Calculated properties

At the DFT (PBEsol) level, Li12Ca2La2Te3 (P4/nmm) shows a formation enthalpy of -0.49 eV atom⁻¹.
According to DFT (r2SCAN), the lutetium cadmium oxide Lu2CdO4 (Fd-3m) has a formation enthalpy of -3.06 eV atom⁻¹.
According to r²SCAN+U, the aluminum tungsten oxide AlWO3 (R3c) has a formation enthalpy of -2.35 eV atom⁻¹.
According to r²SCAN+rVV10, Sn3Se2S (Pnma) has a formation enthalpy of -0.49 eV atom⁻¹.
According to DFT (r2SCAN), the praseodymium ruthenium silicide PrRu2Si2 (I4/mmm) has a formation enthalpy of -0.93 eV atom⁻¹.
At the DFT (r2SCAN) level, La2Au6Cd (Fmmm) (no spin) shows a formation enthalpy of -0.66 eV atom⁻¹.
According to DFT (r2SCAN), SrAl2C2 (P-3m1) has a formation enthalpy of -0.22 eV atom⁻¹.
According to r²SCAN+rVV10, the barium gold tin sulfide BaAu2SnS4 (I222) has a formation enthalpy of -0.87 eV atom⁻¹.
At the DFT (r2SCAN) level, Sr3TlGa4Al3Ge16 (P-43n) shows a formation enthalpy of -0.21 eV atom⁻¹.
According to r²SCAN+rVV10, the gallium aluminum antimonide GaAlSb2 (P-4m2) has a formation enthalpy of -0.21 eV atom⁻¹.
At the DFT (r2SCAN) level, cubic MnTi2O4 shows a formation enthalpy of -2.82 eV atom⁻¹.
At the r²SCAN+U level, Cr2TiO7 (C2) shows a formation enthalpy of -2.10 eV atom⁻¹.